Simulation summary

crystal  case  theory  remark  log₁₀[r_uptake(H-terminated Si)/r_uptake(SiO2)] at 250 °C  log₁₀[r_uptake(H-terminated Si)/r_uptake(SiO2)] at 400 °C  log₁₀[r_uptake(H-terminated Si)/r_uptake(SiO2)] at 550 °C
H-passivated Si(100)-2×1 surface (one H per dimer atom) relative to amorphous SiO2 with 4.1 OH groups per nm²  initial uptake of MoCl5 after the inhibitor trimethoxy(propyl)silane (100 Pa; a layer with a one-molecule gap in each cell wherever it stays), precursor gas at 10 Pa  transition-state theory on optB88-vdW//r2SCAN+rVV10 (no better than guessing on published processes)  r2SCAN+rVV10 missed its lab check on sticking probabilities; first steps on ideal surfaces, not a film's selectivity; one patch of a glass that a learned potential made; the slab has a lower form; this approach missed its lab check on selectivity; uptake on SiO2 may be too low  -1.8  -1.2  -3.0